| compound | space group | method | remark | result |
|---|---|---|---|---|
| Ti4S7Te | R3m | PET-MAD-S 1.6 (machine-learned potential) | - | elastic constant C44 29.01 GPa; Poisson's ratio (Hill average) 0.275; longitudinal speed of sound in a polycrystal 4.783 km/s; transverse speed of sound in a polycrystal 2.664 km/s; elastic Debye temperature 321.8 K |
| K2InBiCl6 | R3 | SevenNet-l3i5 (machine-learned potential) | - | elastic constant C44 6.34 GPa; Poisson's ratio (Hill average) 0.351; longitudinal speed of sound in a polycrystal 2.666 km/s; transverse speed of sound in a polycrystal 1.278 km/s; elastic Debye temperature 130.1 K |
| BeCdHgTe3 | P3m1 | PET-OMat-S (machine-learned potential) | - | elastic constant C44 15.38 GPa; Poisson's ratio (Hill average) 0.322; longitudinal speed of sound in a polycrystal 3.115 km/s; transverse speed of sound in a polycrystal 1.597 km/s; elastic Debye temperature 168.0 K |
| CaTiTeO6 | P312 | SevenNet-0 (machine-learned potential) | - | elastic constant C44 31.80 GPa; Poisson's ratio (Hill average) 0.307; longitudinal speed of sound in a polycrystal 5.782 km/s; transverse speed of sound in a polycrystal 3.052 km/s; elastic Debye temperature 428.9 K |
| CaGa2Te4 | P-42m | PET-OMat-S (machine-learned potential) | - | elastic constant C44 0.39 GPa; Poisson's ratio (Hill average) 0.427 |
| In6NP4As | P3m1 | PET-OMat-S (machine-learned potential) | - | elastic constant C44 25.72 GPa; Poisson's ratio (Hill average) 0.290; Vickers hardness (empirical estimate) 4.398 GPa; longitudinal speed of sound in a polycrystal 4.461 km/s; transverse speed of sound in a polycrystal 2.424 km/s; elastic Debye temperature 274.7 K |
| CdZn4Se3Te2 | R3m | Stillinger-Weber (force field) | - | elastic constant C44 22.07 GPa; Poisson's ratio (Hill average) 0.319; longitudinal speed of sound in a polycrystal 4.313 km/s; transverse speed of sound in a polycrystal 2.224 km/s; elastic Debye temperature 250.8 K |
| Ru3AgNi2 | P3m1 | PET-OMat-S (machine-learned potential) | - | elastic constant C44 62.42 GPa; Poisson's ratio (Hill average) 0.305; longitudinal speed of sound in a polycrystal 5.457 km/s; transverse speed of sound in a polycrystal 2.888 km/s; elastic Debye temperature 402.9 K |
| CaInAlSe4 | I-4 | PET-OMat-S (machine-learned potential) | - | elastic constant C44 14.92 GPa; Poisson's ratio (Hill average) 0.302; longitudinal speed of sound in a polycrystal 2.888 km/s; transverse speed of sound in a polycrystal 1.537 km/s; elastic Debye temperature 163.0 K |
| Hg7S2Se3Te2 | R3m | Stillinger-Weber (force field) | - | elastic constant C44 16.47 GPa; Poisson's ratio (Hill average) 0.349; longitudinal speed of sound in a polycrystal 3.010 km/s; transverse speed of sound in a polycrystal 1.449 km/s; elastic Debye temperature 158.5 K |
| V3Fe5 | R32 | PET-OMat-S (machine-learned potential) | - | elastic constant C44 87.67 GPa; Poisson's ratio (Hill average) 0.291; longitudinal speed of sound in a polycrystal 6.030 km/s; transverse speed of sound in a polycrystal 3.275 km/s; elastic Debye temperature 477.7 K |
| In2GaPAs2 | P3m1 | PET-OMat-S (machine-learned potential) | - | elastic constant C44 24.99 GPa; Poisson's ratio (Hill average) 0.271; Vickers hardness (empirical estimate) 4.303 GPa; longitudinal speed of sound in a polycrystal 4.269 km/s; transverse speed of sound in a polycrystal 2.391 km/s; elastic Debye temperature 265.2 K |
| SnHgS2 | P3m1 | PBEsol | doubtful: it relaxed to a cell whose proportions differ from the given one's by over 8% | elastic constant C44 -2.94 GPa |
| Hg4Be3Se2Te5 | R3m | PBEsol | - | elastic constant C44 17.92 GPa; Poisson's ratio (Hill average) 0.339; longitudinal speed of sound in a polycrystal 3.207 km/s; transverse speed of sound in a polycrystal 1.582 km/s; elastic Debye temperature 175.5 K |
| Nb3Al2 | P4/mbm | MACE-MPA-0 (machine-learned potential) | - | elastic constant C44 112.9 GPa; Poisson's ratio (Hill average) 0.307; longitudinal speed of sound in a polycrystal 7.044 km/s; transverse speed of sound in a polycrystal 3.718 km/s; elastic Debye temperature 479.6 K |
| Co4Al3GaGe4 | I4mm | PET-OMat-S (machine-learned potential) | - | elastic constant C44 57.01 GPa; Poisson's ratio (Hill average) 0.279; longitudinal speed of sound in a polycrystal 5.532 km/s; transverse speed of sound in a polycrystal 3.064 km/s; elastic Debye temperature 417.7 K |
| C2Ge7Si3 | P3m1 | PET-OMat-S (machine-learned potential) | - | elastic constant C44 46.24 GPa; Poisson's ratio (Hill average) 0.240; Vickers hardness (empirical estimate) 7.452 GPa; longitudinal speed of sound in a polycrystal 5.635 km/s; transverse speed of sound in a polycrystal 3.294 km/s; elastic Debye temperature 409.3 K |
| Al2In3P4Sb | R3m | SevenNet-l3i5 (machine-learned potential) | - | elastic constant C44 22.19 GPa; Poisson's ratio (Hill average) 0.292; Vickers hardness (empirical estimate) 4.232 GPa; longitudinal speed of sound in a polycrystal 4.803 km/s; transverse speed of sound in a polycrystal 2.604 km/s; elastic Debye temperature 292.5 K |
| CsRbS | R-3m | PET-OMAD-S (machine-learned potential) | - | elastic constant C44 7.80 GPa; Poisson's ratio (Hill average) 0.333; longitudinal speed of sound in a polycrystal 2.621 km/s; transverse speed of sound in a polycrystal 1.313 km/s; elastic Debye temperature 127.9 K |
| Ca4In | I4/m | LDA | - | elastic constant C44 19.94 GPa; Poisson's ratio (Hill average) 0.324; longitudinal speed of sound in a polycrystal 3.703 km/s; transverse speed of sound in a polycrystal 1.892 km/s; elastic Debye temperature 194.7 K |
| Cs5HBr4 | I4/m | PBEsol | - | elastic constant C44 3.21 GPa; highest zone-centre vibration of the computed cell 419.2 cm⁻¹; Poisson's ratio (Hill average) 0.279; longitudinal speed of sound in a polycrystal 2.252 km/s; transverse speed of sound in a polycrystal 1.247 km/s; elastic Debye temperature 117.1 K |
| InGe2Te3 | P-3m1 | PET-MAD-S 1.6 (machine-learned potential) | - | elastic constant C44 37.61 GPa; Poisson's ratio (Hill average) 0.240; longitudinal speed of sound in a polycrystal 3.562 km/s; transverse speed of sound in a polycrystal 2.083 km/s; elastic Debye temperature 226.9 K |
| HfVInN | P-3m1 | MACE-MPA-0 (machine-learned potential) | - | elastic constant C44 54.02 GPa; Poisson's ratio (Hill average) 0.282; longitudinal speed of sound in a polycrystal 4.480 km/s; transverse speed of sound in a polycrystal 2.470 km/s; elastic Debye temperature 331.0 K |
| Rb3K2AgSb2 | R-3m | PET-OMAD-S+D3(BJ) (machine-learned potential) | - | elastic constant C44 4.49 GPa; Poisson's ratio (Hill average) 0.292; longitudinal speed of sound in a polycrystal 2.698 km/s; transverse speed of sound in a polycrystal 1.461 km/s; elastic Debye temperature 148.4 K |
| In3As2S | P-3m1 | SevenNet-l3i5 (machine-learned potential) | - | elastic constant C44 22.58 GPa; Poisson's ratio (Hill average) 0.344; longitudinal speed of sound in a polycrystal 3.561 km/s; transverse speed of sound in a polycrystal 1.738 km/s; elastic Debye temperature 204.0 K |
| Cd3Hg2STe4 | R3m | PBEsol | - | elastic constant C44 12.08 GPa; Poisson's ratio (Hill average) 0.356; longitudinal speed of sound in a polycrystal 3.075 km/s; transverse speed of sound in a polycrystal 1.454 km/s; elastic Debye temperature 152.9 K |
| Zn3Al | P63/mmc | PET-OMat-S (machine-learned potential) | - | elastic constant C44 10.31 GPa; Poisson's ratio (Hill average) 0.402; longitudinal speed of sound in a polycrystal 3.798 km/s; transverse speed of sound in a polycrystal 1.540 km/s; elastic Debye temperature 207.4 K |
| Hf2Zr2O | P-3m1 | SevenNet-l3i5 (machine-learned potential) | doubtful: the cell is unstable against strain in DFT | elastic constant C44 35.15 GPa; Poisson's ratio (Hill average) 0.384; longitudinal speed of sound in a polycrystal 4.427 km/s; transverse speed of sound in a polycrystal 1.922 km/s; elastic Debye temperature 247.1 K |
| Au3Ag3Al2 | P-62m | EAM (force field) | - | elastic constant C44 24.82 GPa; Poisson's ratio (Hill average) 0.432; longitudinal speed of sound in a polycrystal 3.181 km/s; transverse speed of sound in a polycrystal 1.103 km/s; elastic Debye temperature 143.9 K |
| ZrNiCuAl | P-6m2 | EAM (force field) | - | elastic constant C44 29.29 GPa; Poisson's ratio (Hill average) 0.392; longitudinal speed of sound in a polycrystal 4.650 km/s; transverse speed of sound in a polycrystal 1.962 km/s; elastic Debye temperature 264.9 K |
| ZrCu2Ga | Fm-3m | PBEsol | - | elastic constant C44 58.00 GPa; Poisson's ratio (Hill average) 0.370; longitudinal speed of sound in a polycrystal 4.915 km/s; transverse speed of sound in a polycrystal 2.234 km/s; elastic Debye temperature 307.4 K |
| TaIrAl | P-62m | SevenNet-0 (machine-learned potential) | - | elastic constant C44 46.74 GPa; Poisson's ratio (Hill average) 0.415; longitudinal speed of sound in a polycrystal 4.120 km/s; transverse speed of sound in a polycrystal 1.570 km/s; elastic Debye temperature 211.2 K |